Computed values

Compound & System & Functional & Remark & Result \\
\hline
clean Mo(110) surface & C atom (bonded to 3 H and Pt, and to Mo of the surface) of intact adsorbed Pt(MeCp)Me3, coverage 0.89 per nm² & r2SCAN on r2SCAN+rVV10 geometries & partly dissociated, with a bond stretched by over 18% & initial-state Bader charge of C (no core hole) -0.26 e; atoms-in-molecules (AIM) charge on C with the core vacancy present and its charge counted -1.12 e; gain in QTAIM electron population of the adsorbate due to the core hole (exaggerates the charge transfer) 0.65 \\
clean Rh(111) surface & C atom (bonded to 3 H and C) of intact adsorbed acetic acid, coverage 1.01 per nm² & r2SCAN on r2SCAN+rVV10 geometries & - & initial-state Bader charge of C (no core hole) 0.07 e \\